We ran r2SCAN on the In–vacancy pair (In_{Si}–V_{Si}) in Si and found that its (0/+) charge transition level above the VBM is 0.18 eV, its (-/0) charge transition level above the VBM is 0.46 eV and its (2-/-) charge transition level above the VBM is 0.89 eV.

We ran r2SCAN on tetragonal PtS (P4₂/m, No. 84) and found that its energy above the hull (EAH) is 36 meV atom⁻¹, its cohesive energy per atom is 4.83 eV atom⁻¹, its ρ_calc is 10.96 g/cm³ and its ΔHf (incl. SOC) is -0.479 eV atom⁻¹. Measurements on PtS (P42/mmc) find a cohesive energy of 921 kJ/mol (heats of formation) and a formation enthalpy of -83.7 kJ/mol (powder, 298 K). Measurements on PtS (cooperite, tetragonal, P42/mmc) find a density of 10.04 g/cm³.

When Si on Ga's site in CuPt-ordered InGaP2 (R3m) is calculated with DD-RSH-CAM, the (0/+) charge transition level above the VBM is 1.55 eV and the (0/+) charge transition level below the CBM is 0.01 eV.

When the (011) surface of Li3AuS2 (Ibam) (ending in half a plane of Li over S) is calculated with r2SCAN, the isotropic surface stress f (tensile positive) is 0.0 N/m.